DFT results

Calculations on the (11-20) surface of RbSmSe2 (R-3m) (4.3 Å film) with r²SCAN yield a maximum spin magnetic moment on a single atom of 5.050 μB.
With r2SCAN+rVV10, we obtain for the (001) surface of NiSiO3 (C2/c) (4.9 Å film) a maximum spin magnetic moment on a single atom of 1.682 μB.